pristine (100) surface of TiN, reaction NiCp2 → Ni(C5H5)* + C5H5* (NiCp2 = bis(cyclopentadienyl)nickel) at a full inhibitor layer of aniline (bound by aniline → C6H6N* + ½ H2; 4.5 per nm²), slab cell with a surface area of 1.78 nm² by rev-vdW-DF2//r2SCAN+rVV10 (remark: not checked against measurements; from a constrained structure, not a true saddle; its electronic state is in doubt) => energy barrier with respect to the adsorbed state 7.89 eV